GaCuICl₃ (space group P1) by r2SCAN+rVV10 → electron density of states mass 0.52 m_e, effective density of conduction states at 300 K 9.4e+18 per cm³, distance to the next conduction band 1.84 eV, hole mass 5.7 m_e, hole density of states mass 9.7 m_e, effective density of valence states at 300 K 7.6e+20 per cm³
KHo(SO₄)₂·H₂O (space group P2₁/c) by DFT-r2SCAN → electron density of states mass 0.56 m_e, effective density of conduction states at 300 K 1.1e+19 per cm³, distance to the next conduction band 0.11 eV, hole mass 27 m_e, hole density of states mass 16 m_e, effective density of valence states at 300 K 1.6e+21 per cm³